Calculated properties

compound, case, theory, remark, "E_B(Ir 4f7/2) (E_F = 0, calibrated to one experimental line) [eV]", Ir 4f7/2 BE shift from the substrate signal [eV]
0.25 ML O(fcc)/Ir(111)-(2×2), "surface Ir atom (bonded to H and 9 Ir; 1.2 Å below the adsorbate-free surface's top heavy atom) beside intact adsorbed SiMe4, surface concentration Γ = 0.98 nm⁻²", RPBE ΔSCF on r2SCAN+rVV10 geometries, "its lab check passed, but had no case like this", 60.32, -0.49